DFT results

Q: What does r2SCAN+rVV10 give for C10H6CuN6O8 in P-1?
A: The n-type DOS effective mass is 18 m_0, the effective density of states for electrons at room temperature is 1.9e+21 per cm³, the separation between the lowest conduction band and the next one of the same spin is 0.10 eV, the m*_DOS,h is 18 m_0, the NV (300 K) is 2e+21 per cm³ and the spacing between the uppermost valence band and the next one of like spin is 0.40 eV.

Task: estimate the r2SCAN+rVV10 result for CsAgCdTe2 in #119.
Answer: n-type DOS effective mass 0.20 m_0, effective density of states for electrons at room temperature 2.2e+18 per cm³, ΔE to next CB 1.02 eV, valence-band hole effective mass 0.91 m_0, m*_DOS,h 2.9 m_0 and NV (300 K) 1.3e+20 per cm³

Q: What does r2SCAN shifted to the HSE06 gap give for Hf7SiO16 in #1?
A: The long-wavelength index of refraction is 2.04, the ε∞ is 4.15, the 589 nm refractive index is 2.07, the Δn(λ → ∞) is 0.062, the optical anisotropy Δn (589 nm) is 0.066 and the Abbe's number is 51.

Task: estimate the r2SCAN meta-GGA result for La2Ti3O9 in #12.
Answer: effective mass of holes at 10° to the ab-plane normal 1.6 m_0, effective hole mass along a direction 10° from the a axis 2.5 m_0 and b-axis hole effective mass 2.5 m_0